Computed values

According to r2SCAN+rVV10, initially bare tetragonal SrTiO3(001), SrO-ended, after replacing 5.0 O per nm² by S (1.21 nm^2 surface supercell) (remark: from a provisional projection) has a back-bond strength as mean ICOHP before modification, Ti–O bonds that stay intact at surface Ti bonding to 1 added S of -4.44 eV and a bond-averaged ICOHP for intact back bonds from surface Ti with 1 added S to neighboring O, after modification of -4.69 eV.